Formula & Space group & System & Method & Remark & Result \\
\hline
In4AlN2Sb3 & R3m & - & r2SCAN+D3(BJ)-ATM & doubtful & average DOS within approximately ±0.2 eV of the Fermi level 0.183 states/eV per atom \\
beta-iron monoboride & - & (001) surface plane, t_film = 8.0 Å & PBE & - & average DOS within approximately ±0.2 eV of the Fermi level 0.641 states/eV per atom; spin polarization ratio near the Fermi energy -32.20 %; max. atomic spin moment m_s 2.076 Bohr magnetons \\
Ta2NbC3 & Immm & (001) surface plane, t_film = 19.0 Å & LDA & - & average DOS within approximately ±0.2 eV of the Fermi level 0.393 states/eV per atom \\
dhcp aluminium & - & (0001) surface plane, t_film = 4.7 Å & PBEsol & doubtful & average DOS within approximately ±0.2 eV of the Fermi level 0.601 states/eV per atom \\